At the PBE0-D3(BJ) on r2SCAN+rVV10 geometries level, the reaction S-S + H2 → S-H + H-S of one molecule with one S-S bond in non-crystalline GeS2 (at one 2.05 Å bond picked for a low transition state and as typical, with the attacked S bonded to 1 S and 1 Ge, and the leaving S to 1 S and 1 Ge at an angle of 100° to the bond) (remark: a learned potential made the glass) shows a calculated HOMO–LUMO gap at Γ of the initial molecule-free cell of 3.29 eV, a calculated HOMO–LUMO gap of the reactant-complex cell at Γ of 3.22 eV, a calculated transition-state band gap at Γ of 3.06 eV and a calculated supercell band gap at Γ in the product state of 3.34 eV.
At the PBE0-D3(BJ) on r2SCAN+rVV10 geometries level, the reaction Zr-O + H2S → Zr-SH + H-O of one molecule with one Zr-O bond in non-crystalline ZrO2 (one typical bond, r = 2.04 Å, θ(Zr–O–Zr) = 106°/142° to it, nearest neighbors of attacked Zr: 6 O, of leaving O: 3 Zr) (remark: a learned potential made the glass) shows a calculated HOMO–LUMO gap at Γ of the initial molecule-free cell of 6.01 eV and a calculated HOMO–LUMO gap of the reactant-complex cell at Γ of 5.42 eV.
At the PBE0-D3(BJ) on r2SCAN+rVV10 geometries level, the reaction Si-N + H2S → Si-SH + H-N of one molecule with one Si-N bond in non-crystalline Si2N2O (for a single 1.72 Å bond selected for its low transition-state energy, attacked Si coordinated by 1 O and 3 N, leaving N by 3 Si at 87° and 122° to that bond) (remark: a learned potential made the glass; the attacked bond doesn't fully break) shows a calculated transition-state band gap at Γ of 4.84 eV and a calculated supercell band gap at Γ in the product state of 4.99 eV.
According to PBE0-D3(BJ) on r2SCAN+rVV10 geometries, the reaction Si-N + H2 → Si-H + H-N of one molecule with one Si-N bond in non-crystalline Si4O5N2 (one representative bond, length 1.71 Å, reacting Si center with 1 O and 3 N neighbors, departing N with 3 Si at 113° and 119° relative to the bond) (remark: a learned potential made the glass) has a calculated HOMO–LUMO gap at Γ of the initial molecule-free cell of 6.73 eV and a calculated HOMO–LUMO gap of the reactant-complex cell at Γ of 6.77 eV.
At the PBE0-D3(BJ) on r2SCAN+rVV10 geometries level, the reaction Si-C + HBr → Si-Br + H-C of one molecule with one Si-C bond in amorphous SiC:H dielectric whose H atomic fraction is 42% (represented by Si40C44H60) (at one 1.88 Å bond picked as typical, with the attacked Si bonded to 3 C and 1 Si, and the leaving C to 2 H and 2 Si at angles of 101°, 113° and 116° to the bond) (remark: the glass is a bond-switching model; a higher saddle may lie on the way) shows a calculated transition-state band gap at Γ of 4.43 eV.
According to PBE0-D3(BJ) on r2SCAN+rVV10 geometries, the reaction La-O + HBr → La-Br + H-O of one molecule with one La-O bond in non-crystalline LaAlO3 (one 2.45 Å bond, chosen for its low-lying saddle point, between the attacked La (bonded to 7 O) and the leaving O (bonded to 1 Al and 2 La, at 96° and 122° to the bond)) (remark: a learned potential made the glass) has a calculated HOMO–LUMO gap at Γ of the initial molecule-free cell of 6.00 eV.
At the PBE0-D3(BJ) on r2SCAN+rVV10 geometries level, the reaction Se-Se + H2S → Se-SH + H-Se of one molecule with one Se-Se bond in non-crystalline GeSe2 (at one 2.34 Å bond picked for a low transition state and for a low product, with the attacked Se bonded to 1 Se and 1 Ge, and the leaving Se to 1 Se and 1 Ge at an angle of 101° to the bond) (remark: a learned potential made the glass) shows a calculated HOMO–LUMO gap at Γ of the initial molecule-free cell of 2.58 eV, a calculated HOMO–LUMO gap of the reactant-complex cell at Γ of 2.59 eV and a calculated supercell band gap at Γ in the product state of 2.62 eV.
According to PBE0-D3(BJ) on r2SCAN+rVV10 geometries, the reaction Si-O + CH3OH → Si-OCH3 + H-O of one molecule with one Si-O bond in carbon-doped oxide (SiCOH) with one CH3 for every three Si (amorphous Si30C10O55H30 model) (one site chosen for a low-lying TS, d(Si–O) = 1.62 Å, ∠Si–O–Si = 122°, 4 O on the attacked Si, 2 Si on the leaving O) (remark: the glass is a bond-switching model) has a calculated HOMO–LUMO gap at Γ of the initial molecule-free cell of 8.08 eV, a calculated HOMO–LUMO gap of the reactant-complex cell at Γ of 7.02 eV and a calculated supercell band gap at Γ in the product state of 8.08 eV.
At the r2SCAN+rVV10 level, the reaction Si-OH + HBr → Si-Br + H2O of one molecule with one Si-OH bond in amorphous SiO2 with one OH group to six Si (modelled as Si36O75H6) (at one 1.62 Å bond picked for a low product, with the attacked Si bonded to 4 O, and the leaving O to 1 H and 1 Si at an angle of 118° to the bond) (remark: the glass is a bond-switching model) shows a calculated HOMO–LUMO gap at Γ of the initial molecule-free cell of 6.28 eV, a calculated HOMO–LUMO gap of the reactant-complex cell at Γ of 5.18 eV, a calculated transition-state band gap at Γ of 5.17 eV and a calculated supercell band gap at Γ in the product state of 5.80 eV.
At the r2SCAN+rVV10 level, the reaction P-O + H2S → P-SH + H-O of one molecule with one P-O bond in phosphosilicate glass with one P to eight Si (modelled as Si32P4O74) (at one 1.56 Å bond picked as typical, with the attacked P bonded to 4 O, and the leaving O to 1 P and 1 Si at an angle of 153° to the bond) (remark: the glass is a bond-switching model; the highest of 2 saddles; a higher saddle may lie on the way) shows a calculated transition-state band gap at Γ of 5.07 eV.
According to r2SCAN+rVV10, the reaction B-O + H2S → B-SH + H-O of one molecule with one B-O bond in borophosphosilicate glass with three B and two P to 14 Si (modelled as Si28B6P4O75) (at one 1.35 Å bond picked as typical, with the attacked B bonded to 3 O, and the leaving O to 1 B and 1 Si at an angle of 142° to the bond) (remark: the glass is a bond-switching model) has a calculated HOMO–LUMO gap at Γ of the initial molecule-free cell of 5.78 eV, a calculated HOMO–LUMO gap of the reactant-complex cell at Γ of 4.75 eV, a calculated transition-state band gap at Γ of 5.46 eV and a calculated supercell band gap at Γ in the product state of 4.98 eV.
At the PBE0-D3(BJ) on r2SCAN+rVV10 geometries level, the reaction Ge-Se + CH3OH → Ge-OCH3 + H-Se of one molecule with one Ge-Se bond in non-crystalline GeSe (one site chosen for a low-lying TS, d(Ge–Se) = 2.36 Å, ∠Ge–Se–Ge = 97°, 4 Se on the attacked Ge, 2 Ge on the leaving Se) (remark: a learned potential made the glass) shows a calculated HOMO–LUMO gap at Γ of the initial molecule-free cell of 1.99 eV, a calculated HOMO–LUMO gap of the reactant-complex cell at Γ of 2.02 eV and a calculated supercell band gap at Γ in the product state of 2.02 eV.
According to PBE0-D3(BJ) on r2SCAN+rVV10 geometries, the reaction Si-C + H2 → Si-H + H-C of one molecule with one Si-C bond in hydrogenated amorphous silicon carbonitride (SiCN:H) with 21% H (modelled as Si46N32C26H28) (at one 1.9 Å bond picked for a low product, with the attacked Si bonded to 2 N and 2 C, and the leaving C to 3 Si at angles of 110° and 117° to the bond) (remark: the glass is a bond-switching model; this glass's gap and easiest reactions may be those of defects) has a calculated HOMO–LUMO gap at Γ of the initial molecule-free cell of 3.19 eV, a calculated HOMO–LUMO gap of the reactant-complex cell at Γ of 3.10 eV, a calculated transition-state band gap at Γ of 3.15 eV and a calculated supercell band gap at Γ in the product state of 4.75 eV.